Calculated properties

Task: estimate the ωB97X-D3(BJ) result for gaseous RuF2(OH)⁻ (quintet, anion of: difluoro(hydroxo)ruthenium) (remark: a ground state's spin is unsure).
Answer: highest F Hirshfeld spin population 0.20 and unpaired spin population on the hydroxyl ligand from Hirshfeld analysis 0.20

Q: What does harmonic transition-state theory on RPBE//rev-vdW-DF2 give for the reaction Ru(EtCp)(dmpd)* + O* → Ru(cyclo[C(CH2CH2)CHCHCHCH])(dmpd)* + OH* on Ru(10-11) (dmpd: 2,4-dimethylpentadienyl)?
A: The base-10 logarithm of the per-site forward rate constant in s⁻¹ at 200 °C and unit coverages is -1.6, the base-10 logarithm of the per-site forward rate constant in s⁻¹ at 300 °C and unit coverages is 0.8, the base-10 logarithm of the per-site forward rate constant in s⁻¹ at 400 °C and unit coverages is 2.5 and the lg(k_rev/s⁻¹) at 300 °C, site-normalised, unit coverages is -13.2.

Q: What does optB88-vdW//rev-vdW-DF2 give for SiCl3I adsorbed on Ni/Si-terminated NiSi(111) (remark: the same calculation in rev-vdW-DF2 missed its lab check on binding energies)?
A: The harmonic Gibbs free energy of adsorption at 10 Pa and 200 °C is 0.61 eV, the harmonic Gibbs free energy of adsorption at 10 Pa and 300 °C is 0.86 eV and the harmonic Gibbs free energy of adsorption at 10 Pa and 400 °C is 1.11 eV.

Q: What does r2SCAN give for an O atom (bonded to 2 Ga and 1 Zn; 2.43 Å from the defect) at an O vacancy (charge +2; the missing O was bonded to 2 In, 1 Ga and 1 Zn; nearest metals Ga at 2.1 Å, In at 2.3 Å, Zn at 2.5 Å, In at 2.7 Å and Ga at 3.6 Å) in a-InGaZnO (In:Ga:Zn = 1:3:2) (remark: not checked against measurements; a learned potential made the glass; includes a lasting rearrangement of the glass; without the cell's charged background, about 0.2 eV higher per unit of positive charge; with the core hole its sign may differ)?
A: The initial-state oxygen 1s core-electron binding energy minus its mean value in the film without defects is 0.23 eV and the defect-induced initial-state shift in the O 1s binding energy of the same atom is 0.61 eV.

Q: What does DD-RSH-CAM give for a Ni atom occupying a Li lattice site in ferroelectric lithium niobate (remark: less sure for a partly filled d or f shell; this method missed its lab check)?
A: The (3+/2+) charge transition level above the VBM is 1.28 eV, the (3+/2+) charge transition level below the CBM is 5.01 eV, the (2+/+) charge transition level above the VBM is 1.60 eV and the (2+/+) charge transition level below the CBM is 4.69 eV.

Task: estimate the r2SCAN result for an In atom (bonded to 5 O; 3.08 Å from the defect) at interstitial H (charge -1; as H on metal; nearest metals Zn at 1.8 Å, In at 1.9 Å, In at 2.8 Å, Ga at 2.8 Å and In at 3.1 Å) in a-InGaZnO₄ (low density, 5.24 g/cc) (remark: not checked against measurements; a learned potential made the glass; usually not the lowest form at this charge; without the cell's charged background, about 0.2 eV higher per unit of positive charge; with the core hole its sign may differ).
Answer: initial-state indium 1s core-electron binding energy minus its mean value in the film without defects -0.22 eV and defect-induced initial-state shift in the In 1s binding energy of the same atom -0.04 eV

Q: What does RPBE//rev-vdW-DF2 give for the MoI₄* + H* -> MoI₃* + HI* step on the Si-terminated tetragonal MoSi₂(112) slab (remark: this method puts whole depositions too far uphill)?
A: The energy of reaction with all species adsorbed separately is -0.31 eV.

Task: estimate the PBEsol at r2SCAN's lattice result for B on Si's site in α-quartz SiO2 [P3221] (charge -1, C2 symmetry, local vibrational mode: the highest of 2, in a phonon gap) (remark: its lab check passed, but had no case like this; may lie within the host's longitudinal optical band).
Answer: harmonic vibrational frequency 898 1/cm

Task: estimate the PBE0-D3(BJ)//ωB97X-D3(BJ) result for e + BH(NH₃) → NH₃ + BH+ + 2e (dissociative ionization, gas phase) (remark: not checked against measurements; a ground state's spin is unsure).
Answer: thermodynamic threshold energy at 0 K 10.39 eV

Task: estimate the HSE06 ΔSCF on r2SCAN+rVV10 geometries result for an Al atom (in C4H10Al; bonded to 2 C, and to 2 Si of the surface) of reacted AlEt3 (split into C4H10Al (on Si) and C2H5 (on Si)) on clean (100) surface of silicon with p(2×2) ordering of buckled dimers (surface concentration Γ = 0.85 nm⁻²) (remark: not checked against measurements; other products may be lower).
Answer: aluminum 2p3/2 binding energy minus that of aluminum bonded to 3 carbon atoms in gaseous AlEt3 -1.77 eV

Q: What does RPBE give for tantalum cluster containing 4 atoms, supported on iridium(111) (lowest-lying isomer found, unreacted with the support) (remark: the same calculation in r2SCAN+rVV10 missed its lab check; rests on an intact structure that is metastable against reacting with the surface)?
A: The Eb/n relative to isolated adatoms (positive = attractive) is -0.36 eV, the reaction energy for cluster(N) → cluster(N−1) + isolated adatom, all adsorbed is -0.35 eV, the formation energy per atom relative to the bulk metal is 0.39 eV, the binding energy per atom relative to free atoms (positive = bound) is 7.09 eV and the splitting energy into 2-atom + 2-atom adsorbed clusters is -0.39 eV.

Q: What does r2SCAN give for a Zn atom (bonded to 5 O; 3.86 Å from the defect) at interstitial H (charge +1; as a hydroxyl; nearest metals Zn at 2.3 Å, Zn at 2.5 Å, Zn at 2.5 Å, In at 2.6 Å and In at 2.7 Å) in a-InGaZnO (In:Ga:Zn = 3:1:2) (remark: such values missed their lab check; a learned potential made the glass)?
A: The ⁶⁷Zn C_Q is -28.0 MHz and the EFG asymmetry parameter η is 0.35.

Task: estimate the DLPNO-CCSD(T)/CBS//B3LYP-D4 plus ωB97M-V/SMD solvation with no outer waters result for [Co(NH₃)₄(H₂O)₂]³⁺(aq) + NH₃(aq) ⇌ [Co(NH₃)₅(H₂O)]³⁺(aq) + H₂O (remark: the same calculation in ωB97M-V/SMD missed its lab check; the method's mean absolute error on like measurements is 9.5 log units).
Answer: log₁₀ K_bind (25 °C) 9.0

Task: estimate the r2SCAN-D4//ωB97X-D3(BJ) result for the gas-phase dissociation Mo(allyl)3 → Mo(allyl)2 + allyl (remark: not checked against measurements; a ground state's spin is unsure).
Answer: bond strength (BDE, 0 K) 2.45 eV

Q: What does PBE0-D3(BJ) give for the gas-phase reaction BCl2(NHMe) → BCl2 + NHMe (remark: not checked against measurements)?
A: The bond dissociation enthalpy, ΔH_298 is 531.2 kJ/mol and the entropy of reaction, ΔS_rxn (T = 298 K, P = 1 bar) is 181 J/(mol K).

Q: What does a collision-limit estimate on PBE0-D3(BJ) give for the gas-phase reaction InCl2(OMe) → InCl(OMe) + Cl (remark: not checked against measurements)?
A: The upper-limit estimate of log10(k∞ / s⁻¹) at T = 200 °C is -22.3, the upper-limit estimate of log10(k∞ / s⁻¹) at T = 300 °C is -15.5 and the upper-limit estimate of log10(k∞ / s⁻¹) at T = 400 °C is -10.7.

Task: estimate the rev-vdW-DF2 result for Al(CH₃CH(CH₂)CH₃)Cl₂ adsorbate on Al₃Ta(110) with Al termination.
Answer: change in zero-point vibrational energy (ZPVE) upon adsorption -0.01 eV, net Bader charge of the adsorbate -0.94 e, adsorbate-induced work function change, one adsorbate per 1.4 nm² 0.25 eV and highest harmonic vibrational frequency of the adsorbate 2989 1/cm

Q: What does HSE06 give for near-interface oxygen vacancy in a-ZrO₂/a-Al₂O₃ (a-Al₂O₃ side, 3.0 Å from interface 1, site with 3 Al nearest neighbors, Fermi level at the valence band maximum of a-ZrO₂, O₂ molecule reference) (remark: one site in one model; not converged with the cell's size; a lower structure may be missing; not checked against measurements)?
A: The E_form(q = +2) is -2.45 eV.

Q: What does rev-vdW-DF2 on r2SCAN+rVV10 geometries give for the reaction B-N + H2 → B-H + H-N of one molecule with one B-N bond in sp²-hybridized amorphous BN (single typical site: bond length 1.44 Å, B under attack with 3 N neighbors, departing N with 3 B neighbors and angles to the bond of 110° and 119°) (remark: the same calculation in r2SCAN+rVV10 missed its lab check on reaction energies; the glass is a bond-switching model)?
A: The reaction energy ΔE referenced to the isolated molecule and the bare glass, negative if favorable is 0.58 eV.

Task: estimate the r2SCAN result for a substitutional nitrogen impurity (N_O) in amorphous In-Ga-Zn-O of composition In:Ga:Zn = 1:1:4 (charge +1, as N bonded to an O, with O bonded to Zn at 1.91 Å, Zn at 1.94 Å, and N bonded to Zn at 1.98 Å, Zn at 1.99 Å, Zn at 2.05 Å) (remark: a learned potential made the glass).
Answer: oxygen–nitrogen bond length 1.524 angstrom, highest harmonic vibrational frequency of the defect atoms (host fixed) 779 1/cm, QTAIM charge of that O atom -0.90 e and QTAIM charge of that N atom -0.89 e

Task: estimate the r2SCAN+rVV10 result for the reaction O-H* + Ru(EtCp)2 → O-Ru(EtCp)* + EtCpH (Ru(EtCp)2 = bis(ethylcyclopentadienyl)ruthenium) at a full inhibitor layer of (dimethylamino)trimethylsilane (bound by SiMe3(NMe2) + H* → SiC3H9* + C2H7N; 3.0 per nm²), less one molecule per cell, on hydroxylated ZrO₂(1̄11) in the monoclinic phase, with 4.5 bridging OH/nm² (in-plane cell area 1.33 nm²).
Answer: q_Bader of the reacting O atom at the transition state -1.16 e, q_Bader of the reacting H atom at the transition state 0.36 e, q_Bader of the reacting Ru atom at the transition state 0.86 e and q_Bader of the reacting C atom at the transition state -0.19 e

Q: What does DD-RSH-CAM give for interstitial K in monoclinic HfO2 [P21/c] (remark: the carriers may be the host's own; a lower state may be missing; this method missed its lab check)?
A: The (+/0) charge transition level above the VBM is 6.04 eV and the (+/0) charge transition level below the CBM is 0.74 eV.

Q: What does PBE0-D3(BJ)/SMD//B3LYP-D4 with no outer waters give for the reaction [Ca(H₂O)₉]²⁺ + C₅H₇O₂⁻ ⇌ [Ca(C₅H₇O₂)(H₂O)₅]⁺ + 4 H₂O in aqueous solution (ligand, in any protonation state: acetylacetonate) (remark: the same calculation in ωB97M-V/SMD missed its lab check; the method's mean absolute error on like measurements is 8.8 log units)?
A: The log₁₀ K_bind (25 °C) is 14.0.

Task: estimate the r2SCAN+rVV10 result for ZrO₂, tetragonal, S.G. P42/nmc, 18.8% of cation sites occupied by Ti (relaxed lattice parameters and positions (zero stress), one Zr₂₆Ti₆O₆₄ SQS, no configurational averaging) (remark: the tetragonal cell is distorted, and is tetragonal only on average).
Answer: effective coordination of Ti atoms 4.9, mean Ti bond length 1.927 angstrom, effective coordination of Zr atoms 6.4, mean Zr bond length 2.135 angstrom, effective coordination of O atoms 3.0 and mean O bond length 2.085 angstrom